Computed values

formula; space group; functional; ΔEf [eV per atom]
CuMn2Se4; Fd-3m, #227; r2SCAN; -0.65